r2SCAN predicts that MnGe2 (I4/mcm) has a bulk modulus of 88 GPa.
r2SCAN gives rhombohedral Ti3W(PO4)6 (R3) a bulk modulus of 63 GPa.
r2SCAN predicts that Ti2Co2Cu2GaAl (P-4m2) has a bulk modulus of 155 GPa.
r2SCAN gives cubic MnNiRuSi (F-43m) a bulk modulus of 220 GPa.
r2SCAN gives tetragonal ZrFe4Al8 (I4/mmm) a bulk modulus of 128 GPa.
r²SCAN+U gives HfMoO4 (I41/amd) a bulk modulus of 278 GPa.
r2SCAN predicts that orthorhombic Y2Co2Ag (Cmmm) has a bulk modulus of 75 GPa.
r2SCAN gives orthorhombic magnesium tellurite (MgTeO3) (Pnma) a bulk modulus of 94 GPa.
r²SCAN+rVV10 gives rhombohedral Er7FeI12 (R-3) a bulk modulus of 23 GPa.
r2SCAN gives cubic K4PbU3O12 (Im-3m) a bulk modulus of 105 GPa.
r2SCAN gives tetragonal Mn2AgAl3 (P4/mmm) a bulk modulus of 103 GPa.
r2SCAN predicts that orthorhombic V3Rh2Ir (Cmmm) has a bulk modulus of 234 GPa.
r2SCAN predicts that tetragonal ScNbAl2 (P4/mmm) has a bulk modulus of 113 GPa.
r²SCAN+rVV10 gives monoclinic Sc5GeTe5 (C2/m) a bulk modulus of 60 GPa.
r2SCAN predicts that orthorhombic Zr3NiPt2ZnIn2 (Amm2) has a bulk modulus of 147 GPa.
r2SCAN predicts that tetragonal La2Rh3PtGe4 (P-4m2) has a bulk modulus of 141 GPa.
r2SCAN predicts that LaRuAl11 (C2/m) has a bulk modulus of 97 GPa.
r²SCAN+U predicts that Ca4Ti4O11 (P1) has a bulk modulus of 156 GPa.
r2SCAN gives Sr2MgAg7 (P-4m2) a bulk modulus of 53 GPa.
r2SCAN gives orthorhombic ordered AgIn0.5Al0.5 (Pmm2) a bulk modulus of 83 GPa.
r2SCAN predicts that Ti3Mn2In (P4/mmm) has a bulk modulus of 153 GPa.
r2SCAN gives orthorhombic Ca4AlSn3 (Pmm2) a bulk modulus of 41 GPa.
r2SCAN gives monoclinic Eu2Os3B5 (C2) a bulk modulus of 164 GPa.
r2SCAN gives tetragonal NaMg4(AsO4)3 (I-42d) a bulk modulus of 122 GPa.